At the PBEsol on HSE06 geometries level, a pair made of Nb substituting for Zr and Sc substituting for Zr in m-ZrO₂ (charge -1, spin 1/2, about C1 symmetry, nucleus: Zr with 7 O at 2.06 to 2.27 Å, 3.32 Å from the atom with the most spin) (remark: hardly checked against measurements for such a metal; the isotropic part lacks core polarization) shows a ⁹¹Zr anisotropic hyperfine coupling constant b (A∥ = a + 2b) of -0.39 MHz. According to DFT-HSE06, a pair made of F substituting for O and La substituting for Hf in Hf1 O4 Zr1 [Pc] (polar orthorhombic phase, Hf and Zr in alternate (001) planes, charge +1, spin 1/2, on the O site with 1 Hf and 2 Zr at a mean 2.11 Å, about C1 symmetry, nucleus: Zr with 7 O at 2.01 to 2.35 Å, 2.11 Å from the atom with the most spin) (remark: a lower, rearranged state exists; the isotropic part lacks core polarization) has a ⁹¹Zr anisotropic hyperfine coupling constant b (A∥ = a + 2b) of 0.91 MHz.